| Crystal | Symmetry | System | Method | Remark | Result |
|---|---|---|---|---|---|
| the reaction N(CH3)2* → CH3NCH2* + H* on Al-terminated θ-CuAl2(001) | - | - | RPBE//rev-vdW-DF2 | not checked against measurements | reaction energy at infinite separation of the adsorbed species -0.16 eV |
| ordered Ga0.125Al0.875N | Cm, #8 | interstitial Ta, ordered alloy | r²SCAN with HSE06 band edges | a lower state may be missing | zero-phonon energy for hole capture at a centre of charge +1 2.92 eV; d_FC (hole capture, initial charge state +1) 1.70 eV; PL FWHM (300 K, hole capture, initial charge +1) 0.76 eV |
| theta-Al2O3 | C2/m, #12 | vacant Al site, most stable configuration of each charge state | DD-r²SCAN | not checked against measurements | defect relaxation volume in charge state -1 at E_F = E_VBM -2.7 Å³; defect relaxation volume in charge state -1 at E_F = E_CBM -9.9 Å³ |
| NH2/NH-terminated β-Si3N4(0001) with 6.0 NH2 nm⁻² and 6.0 NH nm⁻² | - | C atom (in C5H13O2Si; bonded to 2 H, C and Si) of the adsorbed product of the step N-H* + Si(nPr)(OMe)3 → N-Si(nPr)(OMe)2* + MeOH, adsorption density 0.67 nm⁻² | r²SCAN ΔSCF on r²SCAN+rVV10 geometries | its lab check passed, but had no case like this; the product may have lower forms | E_B(C 1s) (adsorbate-free surface E_vac = 0, calibrated to one experimental line) 288.49 eV |
| aqueous conversion of [FeF5(H2O)]²⁻ (octahedral, sextet) to [FeF5]²⁻ (trigonal bipyramidal, sextet) | - | reaction balanced with liquid water | PBE0-D3(BJ)/SMD//B3LYP-D4 with no outer waters | not checked against measurements | ΔG° at 25 °C -10.5 kJ mol⁻¹ |
| PH3 on bare low-quartz SiO2(0001) with siloxane bridges | - | associative (non-dissociative) adsorption at 0.70 nm⁻² | rev-vdW-DF2//r²SCAN+rVV10 | not checked against measurements | electronic adsorption energy ΔE_ads, exothermic negative -0.16 eV |
| Ru | Fm-3m | Al on Ru's site at the coherent twin boundary on (111) | r²SCAN | this method missed its lab check; the reference site may not be converged | Δγ per 1% of sites (dilute random solution estimate) 4.7 mJ/m² |
| amorphous oxide of In and Ga in the atomic ratio 3:1 | - | O atom (neighbours Ga at 1.80 Å (which has 4 O), In at 2.12 Å (6 O), In at 2.16 Å (5 O); 5.28 Å from the defect) at an O vacancy holding one H (charge 0; as H on metal; the missing O was bonded to 2 In and 2 Ga; nearest metals Ga at 2.0 Å, In at 2.3 Å, Ga at 2.4 Å, In at 2.4 Å and Ga at 3.4 Å) | LAK on r²SCAN geometries | not checked against measurements; a learned potential made the glass; it may ionize in a larger cell; this form is never the stable one in HSE06 | one-third of the trace of the ¹⁷O hyperfine tensor -57.7 MHz; principal value of A(¹⁷O) with the smallest magnitude -47.9 MHz; principal ¹⁷O hyperfine coupling constant of intermediate magnitude -48.0 MHz; largest-magnitude principal value of the ¹⁷O hyperfine tensor -77.1 MHz |
| reaction AlCpI* → Al(Cp)* + I* on Al-terminated Al3Ti(110) | - | - | harmonic transition-state theory on RPBE//rev-vdW-DF2 | only an estimate, as no saddle converged | log10(k_f/s⁻¹) at 200 °C 8.2; log10(k_f/s⁻¹) at 300 °C 8.9; log10(k_f/s⁻¹) at 400 °C 9.4; log10 of the reverse rate constant in s⁻¹ at 300 °C, per site at unit coverages 7.5 |
| supported In_2 cluster on bare m-HfO2(-111) | - | lowest-energy structure found, unreacted with the surface | rev-vdW-DF2 | the same calculation in r2SCAN+rVV10 missed its lab check | binding energy per atom relative to isolated adatoms (positive = bound) 0.27 eV; detachment energy of one atom to an isolated adatom 0.54 eV; mean adsorption energy per atom relative to free atoms (positive = exothermic) 1.59 eV |
| gaseous Hf(NEtMe)4 | - | name: tetrakis(ethylmethylamido)hafnium (TEMAH) | ωB97M-V without VV10//ωB97X-D3(BJ) | not checked against measurements | orientationally averaged static electronic polarizability 34.1 Å³ |
| O vacancy occupied by a single H atom in amorphous In-Ga-Zn-O (In:Ga:Zn = 3:1:1) | - | per-site values, averaged | HISS | a learned potential made the glass; not checked against measurements | reaction energy per H atom for vacancy filling by H2 gas (negative if favourable), vacancy charge 0 empty and +1 filled, E_F at the conduction band minimum -0.55 eV; reaction energy per H atom for vacancy filling by H2 gas (negative if favourable), vacancy charge +2 empty and +1 filled, E_F at the conduction band minimum -0.55 eV |
| low-density non-crystalline InGaZnO4 (mass density 4.75 g/cm³) | - | O atom (bonded to 2 In and 1 Ga at 1.84 to 2.20 Å), pristine structure from quench run 7 | r²SCAN | such values missed their lab check; a learned potential made the glass | nuclear quadrupole coupling constant C_Q of ¹⁷O 4.88 MHz; electric-field-gradient (EFG) asymmetry η 0.36 |
| cubic BN | - | C atom occupying a N lattice site, charge 0, spin 1/2, about C3v symmetry, nucleus: B with 4 N at 1.56 Å, 3.88 Å from the atom with the most spin, mean of 3 alike | DD-PBE0 on HSE06 geometries | - | isotropic ¹¹B hyperfine coupling constant 0.69 MHz; b(¹¹B) (A∥ = a + 2b) 0.90 MHz; ¹¹B quadrupolar coupling constant C_Q -0.08 MHz; site spin magnetisation (Voronoi-cell integration) 0.004 electrons |
| CH2CHCC(ads) → CHCHCC(ads) + H(ads) on the Mo(110) surface | - | - | rev-vdW-DF2 | not checked against measurements | reaction energy at infinite separation of the adsorbed species -0.33 eV |
| amorphous In-Ga-Zn oxide (In:Ga:Zn = 3:1:2) | - | Ga atom (neighbours O at 1.80, 1.87 and 1.88 Å; H at 1.67 Å; nearest metal Zn at 3.04 Å; 1.67 Å from the defect) at an O vacancy holding one H (charge 0; as H on metal; the missing O was bonded to 3 In and 1 Ga; nearest metals In at 2.0 Å, Ga at 2.1 Å, In at 2.2 Å, In at 2.3 Å and Zn at 3.2 Å) | LAK on r²SCAN geometries | not checked against measurements; a learned potential made the glass; it may ionize in a larger cell; the isotropic part lacks core polarization; this form is never the stable one in HSE06 | ⁶⁹Ga isotropic hyperfine coupling constant 193 MHz; ⁶⁹Ga hyperfine tensor principal component with the smallest absolute value 177 MHz; intermediate-magnitude principal value of the ⁶⁹Ga hyperfine tensor 178 MHz; largest-magnitude principal value of the ⁶⁹Ga hyperfine tensor 225 MHz |
| P42/nmc-phase HfO2 whose cation sites are 18.8% Cr and whose O sites are 4.69% vacant, the vacancies compensating the dopant | - | stress-free, Hf26Cr6O61 SQS supercell, one configuration | r²SCAN+rVV10 | the tetragonal cell is distorted, and is tetragonal only on average | CN_eff(Cr) 5.4; average length of bonds to Cr 1.997 Å; CN_eff(Hf) 6.6; average length of bonds to Hf 2.127 Å; CN_eff(O) 3.3; average length of bonds to O 2.103 Å |
| tetragonal (P42/nmc) HfO2 with Y on 12.5% of the cation sites, Si on 6.25% of the cation sites and compensating vacancies on 3.12% of the O sites | - | stress-free, one quasi-random Hf26Y4Si2O62 cell | PBEsol | not checked against measurements; the tetragonal cell is distorted, and is tetragonal only on average; the cell is held, and may deform if free | one third of the trace of the optical dielectric tensor 4.89 |
| gaseous MoCp⁻ | - | septet, anion of: (cyclopentadienyl)molybdenum | PBE0-D3(BJ)//ωB97X-D3(BJ) | - | electronic energy of the triplet relative to the septet 0.77 eV |
| near-interface N vacancy in Al2O3/Al0.25Ga0.75N(0001) | - | 4.0 Å into the Al0.25Ga0.75N from interface 1, the Ga face, (0001), of Al0.25Ga0.75N against Al2O3, total charge +2, reaction: H in the N vacancy → the vacancy + H on a nearby anion | HISS | one path at one site in one model; not checked against measurements | E_a (forward) 2.60 eV |
| wurtzite AlN | - | Gd atom occupying an Al lattice site | r²SCAN with HSE06 band edges + a polaron self-interaction correction | the host's gap may be too narrow; 4f levels left out | (+/0) donor level above the valence band 0.56 eV; (+/0) donor level below the conduction band 5.04 eV |
| gas-phase reaction ZnF(OH) → ZnF + OH | - | - | ωB97M-V//PBE0-D3(BJ) | not checked against measurements | bond dissociation energy at 298 K (as an enthalpy) 402.6 kJ mol⁻¹; free energy change ΔG for the reaction at 298 K, 1 bar 361 kJ mol⁻¹; free energy change ΔG for the reaction at 500 K, 1 bar 332 kJ mol⁻¹; free energy change ΔG for the reaction at 700 K, 1 bar 304 kJ mol⁻¹ |
| cubic GaAs | - | Cr atom occupying a Ga lattice site | HSE06 | - | d_min(Cr–As), q = +1 2.45 Å; Cr dopant offset from the lattice site at q = +1 0.11 Å; d_min(Cr–As), q = 0 2.45 Å; Cr dopant offset from the lattice site at q = 0 0.05 Å; d_min(Cr–As), q = -1 2.46 Å; Cr dopant offset from the lattice site at q = -1 0.03 Å |
| amorphous oxide of In and Zn in the atomic ratio 5:1 | - | In atom (neighbours O at 2.12, 2.13, 2.16, 2.23, 2.28 and 2.28 Å; nearest metal In at 2.97 Å), pristine structure from quench run 2 | r²SCAN ΔSCF | not checked against measurements; a learned potential made the glass | ΔBE(In 3d) relative to the In mean in the defect-free film -0.01 eV |
| wurtzite ZnO | - | Al atom occupying a Zn lattice site, in the q = +1 charge state | r²SCAN | such values missed their lab check | initial-state contribution to the O 1s XPS binding-energy shift from the pristine crystal, averaged over 4 atoms 1.8 Å from the defect centre 0.76 eV; O 1s E_B(defective) − E_B(pristine) in the initial-state picture for an atom 3.2 Å from the defect centre 0.40 eV |
| hydroxylated ZrO2 (monoclinic) (-111), 4.5 bridging OH/nm^2 | - | reaction O-H* + HfCl4 → O-HfCl3* + HCl (first ligand exchange), in-plane supercell area 1.33 nm² | transition-state theory on r²SCAN+rVV10 | this method missed its lab check on barriers; a more strongly bound state lies off this path; the products lie above the transition state | log10 k (s⁻¹) for barrier crossing from the adsorbed state, 100 °C 0.5; log10 k (s⁻¹) for barrier crossing from the adsorbed state, 200 °C 3.0; log10 k (s⁻¹) for barrier crossing from the adsorbed state, 300 °C 4.6; log10 k (s⁻¹) for barrier crossing from the adsorbed state, 400 °C 5.7 |
| α-GaN | - | pair made of a vacant Ga site and a B atom occupying a Ga lattice site, charge -2, spin 1/2, about C1 symmetry, nucleus: B with 4 N at 1.60 to 1.66 Å, part of the defect, 1.6 Å from the atom with the most spin | DD-PBE0 on HSE06 geometries | - | isotropic ¹¹B hyperfine coupling constant -21.5 MHz; b(¹¹B) (A∥ = a + 2b) 2.81 MHz; ¹¹B quadrupolar coupling constant C_Q -0.28 MHz; site spin magnetisation (Voronoi-cell integration) -0.011 electrons |
| amorphous Ga-Zn oxide (Ga:Zn = 1:1) | - | Ga atom (neighbours O at 1.84, 1.92, 1.98 and 2.12 Å; nearest metal Zn at 2.67 Å; 1.59 Å from the defect) at an O vacancy (charge +1; the missing O was bonded to 1 Ga and 2 Zn; nearest metals Ga at 1.6 Å, Zn at 1.6 Å, Zn at 2.5 Å, Ga at 3.3 Å and Ga at 3.3 Å) | HSE06 on r²SCAN geometries | not checked against measurements; a learned potential made the glass; this method's Ga and In couplings were 30 to 70% too small in two measured radicals; the isotropic part lacks core polarization; this form is never the stable one in HSE06 | ⁶⁹Ga isotropic hyperfine coupling constant 1345 MHz; ⁶⁹Ga hyperfine tensor principal component with the smallest absolute value 1296 MHz; intermediate-magnitude principal value of the ⁶⁹Ga hyperfine tensor 1297 MHz; largest-magnitude principal value of the ⁶⁹Ga hyperfine tensor 1442 MHz |
| the gas-phase ligand exchange Pt(MeCp)(CH3)3 + Si2H6 → PtH(MeCp)(CH3)2 + CH3SiH2SiH3 | - | - | ωB97M-V//ωB97X-D3(BJ) | - | Eckart-barrier tunneling enhancement factor at the highest saddle point at 100 °C 1; Eckart-barrier tunneling enhancement factor at the highest saddle point at 200 °C 1; Eckart-barrier tunneling enhancement factor at the highest saddle point at 300 °C 1; Eckart-barrier tunneling enhancement factor at the highest saddle point at 400 °C 1 |
| Gd-doped wurtzite AlN with Gd on 33.3% of cation sites | - | (0001) film, in-plane biaxial strain +2%, a single quasi-random Al32Gd16N48 configuration | r²SCAN | not checked against measurements | lattice parameter a 3.423 Å; c-axis length 5.146 Å |
| bilayer heterojunction with a MoS2 top layer and a polar CuInP2Se6 bottom layer | - | 2×2 cell on a 1×1 polar layer, mismatch taken up by the polar layer, as its dipole flips from pointing away from MoS2 to pointing at it | HSE06-D3(BJ) on r²SCAN+rVV10 geometries | not checked against measurements | change in the electric potential rise from the lower to the upper vacuum region 0.747 V |
| pristine Ir(111) | - | surface Ir atom (bonded to 9 Ir, and to 2 C of the adsorbate; 0.1 Å above the adsorbate-free surface's top heavy atom; one of 2 alike) beside intact adsorbed aniline, adsorption density 0.98 nm⁻² | r²SCAN+rVV10 | - | shortest Ir–Ir bond length 2.66 Å; d_max(Ir–Ir) 2.87 Å; min. Ir-C bond length (C in adsorbate) 2.18 Å; longest Ir–C bond length to the adsorbate 2.19 Å |